First-principles data

| Compound | Case | Functional | Remark | Result |
|---|---|---|---|---|
| Y substituting for Ta in amorphous TaC | average over sites | PBEsol on r²SCAN geometries | not checked against measurements; a learned potential made the glass; some hops differ from the host atom's; sites were chosen for an easy hop of the host's atom | binding energy to a neighbouring Ta vacancy (positive if they attract) 0.70 eV |
| Si on Ta's site in amorphous Ta50C25N25 | mean over sites | PBEsol on r²SCAN geometries | not checked against measurements; a learned potential made the glass; only 2 sites gave a value; sites were chosen for an easy hop of the host's atom | binding energy to a neighbouring Ta vacancy (positive if they attract) 0.03 eV; activation energy of the vacancy hop relative to Ta's own (barrier difference less binding) -1.29 eV |
| Ge substituting for Ta in amorphous Ta50N32O18 | average over sites | RPBE on r²SCAN geometries | not checked against measurements; a learned potential made the glass; some hops differ from the host atom's; only 2 sites gave a value; sites were chosen for an easy hop of the host's atom | binding energy to a neighbouring Ta vacancy (positive if they attract) -0.38 eV; activation energy of the vacancy hop relative to Ta's own (barrier difference less binding) 0.18 eV |